Compound; System; Method; Remark; Result
amorphous InGaZnO4 of low density (4.75 g/cm³); "O atom (bonded to 2 In and 2 Ga; 3.16 Å from the defect) at interstitial H (charge -1; as H on metal; nearest metals Ga at 1.6 Å, In at 2.6 Å, Zn at 2.7 Å, In at 3.4 Å and Ga at 3.6 Å)"; LAK on r²SCAN geometries; "such values missed their lab check; a learned potential made the glass; usually not the lowest form at this charge; the sign means little, as η is near 1"; ¹⁷O C_Q 3.50 MHz
amorphous InGaZnO_x (In/Ga/Zn molar ratio 1/3/6); "O atom (bonded to 1 In and 2 Zn; 2.55 Å from the defect) at an O vacancy holding one H (charge -1; as H on metal; the missing O was bonded to 1 In, 2 Ga and 1 Zn; nearest metals Ga at 1.7 Å, Ga at 1.7 Å, Zn at 1.9 Å, In at 2.6 Å and Ga at 3.2 Å)"; r2SCAN meta-GGA; "such values missed their lab check; a learned potential made the glass; metals trap two of the electrons, and in HSE06 such forms are almost never as stable as charge +1"; "¹⁷O C_Q -3.35 MHz; electric field gradient asymmetry parameter 0.77"
amorphous InGaZnO_x (In/Ga/Zn molar ratio 2/1/1); "O atom (bonded to 3 In; 3.56 Å from the defect) at an O vacancy holding one H (charge -1; as H on metal; the missing O was bonded to 2 In and 2 Zn; nearest metals Zn at 1.5 Å, In at 2.1 Å, In at 2.2 Å, Zn at 2.4 Å and In at 3.4 Å)"; r2SCAN meta-GGA; "such values missed their lab check; a learned potential made the glass; it may ionize in a larger cell; metals trap two of the electrons, and in HSE06 such forms are almost never as stable as charge +1"; "¹⁷O C_Q 3.32 MHz; electric field gradient asymmetry parameter 0.61"
amorphous InGaZnO_x (In/Ga/Zn molar ratio 4/1/1); "O atom (bonded to 2 In and 1 Ga; 3.00 Å from the defect) at an O vacancy holding one H (charge -1; as H on metal; the missing O was bonded to 2 In and 2 Ga; nearest metals Ga at 1.8 Å, Ga at 2.2 Å, In at 2.3 Å, In at 2.3 Å and Ga at 3.4 Å)"; LAK on r²SCAN geometries; "such values missed their lab check; a learned potential made the glass; the structure isn't a minimum in HSE06; it may ionize in a larger cell; metals trap two of the electrons, and in HSE06 such forms are almost never as stable as charge +1"; ¹⁷O C_Q 3.74 MHz
amorphous In-Ga oxide (In:Ga = 1:5); "O atom (bonded to 1 In and 2 Ga; 2.83 Å from the defect) at interstitial H (charge -1; as H on metal; nearest metals Ga at 1.5 Å, Ga at 2.8 Å, Ga at 3.1 Å, Ga at 3.3 Å and In at 3.4 Å)"; LAK on r²SCAN geometries; "such values missed their lab check; a learned potential made the glass; usually not the lowest form at this charge"; ¹⁷O C_Q 4.40 MHz
amorphous InGaZnO_x (In/Ga/Zn molar ratio 1/3/2); "O atom (bonded to 1 In and 2 Ga; 3.41 Å from the defect) at an O vacancy (charge 0; the missing O was bonded to 2 In, 1 Ga and 1 Zn; nearest metals In at 1.4 Å, Ga at 1.6 Å, In at 2.5 Å, Zn at 2.6 Å and Ga at 3.7 Å)"; HSE06 on r²SCAN geometries; "such values missed their lab check; a learned potential made the glass"; ¹⁷O C_Q 5.39 MHz
a-In-Ga-O (cation ratio In:Ga = 2:1); "O atom (bonded to 2 In and 2 Ga; 3.41 Å from the defect) at an O vacancy holding one H (charge +1; as H on metal; the missing O was bonded to 2 In and 1 Ga; nearest metals In at 2.0 Å, In at 2.1 Å, Ga at 2.8 Å, In at 3.1 Å and Ga at 3.2 Å)"; HSE06 on r²SCAN geometries; "such values missed their lab check; a learned potential made the glass; includes a lasting rearrangement of the glass; the sign means little, as η is near 1"; ¹⁷O C_Q 2.24 MHz
amorphous InGaZnO_x (In/Ga/Zn molar ratio 3/1/2); O atom (bonded to 2 In, 1 Ga and 1 Zn at 2.04 to 2.25 Å), pristine, quenched model 7; r²SCAN with semicore states; "such values missed their lab check; a learned potential made the glass"; ¹⁷O C_Q 4.27 MHz